Simulation summary

Compound, Space group, System, Functional, Remark, Result, observed
tetragonal ordered Ba0.5Ca0.5, "P4/nmm, tetragonal", "(101)-oriented surface, 8.3 Å thick layer", DFT-LDA, -, work function φ 1.18 eV, -
4H-ZnS, "P63mc, hexagonal", -, r2SCAN0, -, computed largest gap near EF 4.449 eV; computed energy of the lowest unoccupied state relative to the highest occupied state 4.449 eV, band gap 3.85 eV (4H)
YbCrO3 orthochromite, -, "S_O center (5-fold site), site fraction 1/24", DFT (PBEsol), 4f levels left out; 4f moments left out, M_tot per cell 24 Bohr magnetons; maximum site-projected spin moment 2.746 Bohr magnetons, -
monoclinic ordered Cd0.75Zn0.25Se, "Pm, monoclinic", "Va_Cd[0] center (site 3 of 3), 32-atom supercell, referenced to the pure elements", MACE-MPA-0 (machine-learned potential), -, defect formation enthalpy ΔHf 2.05 eV, -